Computed values

1. Ta3W2Mo2 (P-1), (001) surface, 11.9 Å film: TM N(E) within ~0.2 eV of E_F 0.743 states/eV per atom
2. W3Nb5 (110) surface (P4/mmm, #123), 4.5 Å film: DFT-HSE06 N(E) within ~0.2 eV of E_F 1.209 states/eV per atom
3. Sn2Cu2La3 (100) surface (Immm, #71), 6.6 Å film: DFT-PBEsol N(E) within ~0.2 eV of E_F 1.398 states/eV per atom, max. atomic spin moment m_s 0.088 μB
4. InAu2SbBi2 (11-20) surface (R3m, #160), 9.4 Å film: DFT (LDA) (remark: doubtful) N(E) within ~0.2 eV of E_F 0.502 states/eV per atom